Calculated properties

Task: estimate the rVV10 result for a sheet of TeSe2 (space group C2) (3 layers).
Answer: m_h* (harmonic average over directions) 0.289 m0

Task: estimate the DFT-r2SCAN result for InTlB2O6 (space group R-3).
Answer: m_h* (harmonic average over directions) 1.486 m0 and excess enthalpy over a mechanical mixture of R-3c InBO3 and R-3c TlBO3 -1.446 meV per atom

Task: estimate the DFT-r2SCAN result for SrB2C2 (space group I4/mcm).
Answer: m_h* (harmonic average over directions) 0.513 m0

Task: estimate the r2SCAN-L result for Ga4InBP6 (space group Cm).
Answer: m_h* (harmonic average over directions) 0.242 m0